Task: estimate the GGA-PBEsol result for Zn2SeTe in Pmc2_1.
Answer: v_t (polycrystal) 2.135 km s⁻¹ and θ_D from the mean sound velocity 242.8 K

Task: estimate the r²SCAN result for CrB-type YGe (+1.6% isotropic strain within the (001) plane).
Answer: volume 23.2 A^3/atom

Task: estimate the r²SCAN result for In4BAs2PSb2 in Cm.
Answer: average As nearest-neighbor distance 2.352 Å and average P nearest-neighbor distance 2.551 Å

Q: What does r²SCAN give for HfFeIrIn in F-43m (biaxially strained by +2.4% in the (110) plane, cell otherwise fixed) (remark: without LO-TO splitting)?
A: The top zone-centre optical mode is 209 cm-1.

Q: What does MS1 give for Tl2SnMg2Te4 in C2/m?
A: The volume is 33.7 A^3/atom.

Q: What does GGA-PBEsol give for spinel nickel germanate?
A: The volume is 9.8 A^3/atom.

Task: estimate the PET-OMAD-S (machine-learned potential) result for Ga3BP4 in P-4m2.
Answer: volume 17.7 A^3/atom

Task: estimate the PBEsol+D3 result for CdIn2GeN4 in I-42m (remark: without LO-TO splitting).
Answer: top zone-centre optical mode 688 cm-1

Q: What does r²SCAN give for AgNiP in I4/mmm?
A: The computed energy gap is 0.00 eV.

Q: What does r²SCAN give for Bi2Sb4O8S in P-1?
A: The volume is 18.8 A^3/atom.

Q: What does WC give for SnSSe in I41md?
A: The computed minimum vertical band gap is 0.694 eV.

Q: What does GGA-PBEsol give for BaSrAgZn in R3m?
A: The basal-plane ρλ is 16.24 10⁻¹⁶ Ω m², the (ρλ)_c is 24.84 10⁻¹⁶ Ω m², the ν_H is 0.306, the speed of sound (longitudinal, polycrystalline) is 2.551 km s⁻¹, the v_t (polycrystal) is 1.350 km s⁻¹ and the θ_D from the mean sound velocity is 136.1 K.

Q: What does GGA-PBEsol give for Be4IrGa in F-43m?
A: The ν_H is 0.207, the speed of sound (longitudinal, polycrystalline) is 6.552 km s⁻¹, the v_t (polycrystal) is 3.981 km s⁻¹ and the θ_D from the mean sound velocity is 619.1 K.

Q: What does mTASK give for Hf4TaW3Si4 in I-42m (-1.5% isotropic strain within the (001) plane) (remark: doubtful)?
A: The D(E) averaged from about 0.4 eV below to about 0.4 eV above E_F is 0.383 states/eV per atom.

Task: estimate the GGA-PBEsol result for CaRu2SiP in I4mm.
Answer: lowest optical-branch frequency at the BZ center (negative for an imaginary mode) 174.9 cm-1, phonon-limited basal-plane resistivity at room temperature 26.57 μΩ cm, phonon-limited resistivity along the c axis at room temperature 21.78 μΩ cm, electron-phonon coupling constant λ 0.357 and conduction-electron mean free path at room temperature 6.309 nm

Q: What does GGA-PBEsol give for Pb8Si7C in R3m?
A: The ΔH_f is 0.62 eV per atom.

Task: estimate the r²SCAN+D3(BJ) result for ZrPt2S6 in C2/m.
Answer: lowest optical-branch frequency at the BZ center (negative for an imaginary mode) -42.04 cm-1

Task: estimate the GGA-PBEsol result for BaLaTe2 in R-3m.
Answer: computed energy gap 0.00 eV

Q: What does WC give for NbNi2 in Immm?
A: The D(E) averaged from about 0.2 eV below to about 0.2 eV above E_F is 0.736 states/eV per atom and the avg. Fermi velocity v_F is 3.795 10⁵ m/s.

Q: What does HISS give for La2W4SiGe3C2 in I4mm?
A: The computed energy gap is 0.00 eV.

Q: What does PET-OMAD-S (machine-learned potential) give for Mg2Hg5S7 in R3m (+3% shear strain between [0001] and [1-100]) (remark: without LO-TO splitting)?
A: The top zone-centre optical mode is 356 cm-1.

Q: What does GGA-PBEsol give for K2SrPb2Se4 in C2/m?
A: The lowest optical-branch frequency at the BZ center (negative for an imaginary mode) is 32.31 cm-1.

Q: What does GGA-PBEsol give for GeSi2 in I-4m2?
A: The volume is 20.8 A^3/atom.

Task: estimate the DFT-LDA result for BaSrO4 in Cmmm (-1% isotropic strain within the (100) plane) (remark: without LO-TO splitting).
Answer: top zone-centre optical mode 966 cm-1